DFT results

4H-SiC in P63mc, B on Si's site next to F on C's site, 4H polytype, charge +1, spin 1/2, on the hexagonal site of Si and the quasi-cubic site of C, about C1 symmetry, nucleus: Si with 4 C at 1.89 to 1.92 Å, 3.11 Å from the atom with the most spin by r²SCAN on HSE06 geometries (remark: this charge is never the stable one; the isotropic part lacks core polarization) => Si-29 contact hyperfine constant -104 MHz, ²⁹Si dipolar hyperfine coupling T (A∥ = a_iso + 2T) -0.90 MHz
diamond cubic Si, Se_Si-F_i pair, charge 0, spin 1/2, about Cs symmetry, nucleus: Si with 1 F at 1.62 Å and 3 Si at 2.32 to 2.33 Å, 4.44 Å from the atom with the most spin by r²SCAN on HSE06 geometries (remark: probably depends on the cell's size; sensitive to the k-mesh; the isotropic part lacks core polarization) => Si-29 contact hyperfine constant -17.9 MHz, ²⁹Si dipolar hyperfine coupling T (A∥ = a_iso + 2T) -1.54 MHz